DFT results

PBEsol predicts that silver perrhenate (AgReO4) [I41cd, no. 110] has an E_f of -1.26 eV per atom. In experiments on AgReO4 (I41/a), the formation enthalpy is -1.272 eV/atom.
MACE-MPA-0 (machine-learned potential) predicts that Eu2In6Cd [P-3m1, no. 164] has an E_f of -0.33 eV per atom.
HSE06 predicts that BeSiAs2 [Amm2, no. 38] has an E_f of -0.24 eV per atom.
PET-OMat-S (machine-learned potential) predicts that ordered Sr0.5Ca0.5Mg2Cu2 [P-1, no. 2] has an E_f of -0.10 eV per atom.
PET-OMat-S (machine-learned potential) gives Sn2PbCdTe4 [Cmmm] an E_f of -0.32 eV per atom.
PBEsol predicts that Sr4CuAuAs2 [I4mm, no. 107] has an E_f of -0.70 eV per atom.
HSE06 predicts that MnAg5 [Amm2] (remark: not the ground state; doubtful: it includes the strain energy of another functional's geometry) has an E_f of 0.04 eV per atom.
MS2 gives ordered Ba0.5Ca0.5NbO3 [P4/mmm, no. 123] (remark: doubtful: it includes the strain energy of another functional's geometry) an E_f of -2.97 eV per atom.
LDA predicts that ordered VPtSe2.5Te1.5 [P3m1, no. 156] (remark: doubtful: it includes the strain energy of another functional's geometry) has an E_f of -0.33 eV per atom.
MACE-MPA-0 (machine-learned potential) gives Zr3NbMg2C2 [P-6m2] an E_f of -0.44 eV per atom.
HSE06 gives ordered CdCuP0.5As0.5 [P-6m2, no. 187] (remark: doubtful: it includes the strain energy of another functional's geometry) an E_f of 0.02 eV per atom.
PBEsol gives ordered In2.5Ga0.5Te4 [I-4, no. 82] an E_f of -0.21 eV per atom.